compound & space group & method & E$_{form}$ [eV atom⁻¹] \\
\hline
In$_{2}$AuSn & P3m1, No. 156 & SevenNet-l3i5 (machine-learned potential) & -0.05 \\